Computed values

Within ωB97X-D3(BJ), the bimolecular gas-phase exchange ReCl₅ + Al(CH₃)₃ → Re(CH₃)Cl₄ + Al(CH₃)₂Cl is found to have a Re-C distance (new bond in the first product) of 2.05 Å, a Re-C Mayer bond order (new bond in the first product) of 1.10, a Hirshfeld charge on the Re in the first product of 0.47 e, a Al-Cl distance (new bond in the second product) of 2.11 Å, a Al-Cl Mayer bond order (new bond in the second product) of 1.14 and a Hirshfeld charge on the Al in the second product of 0.58 e.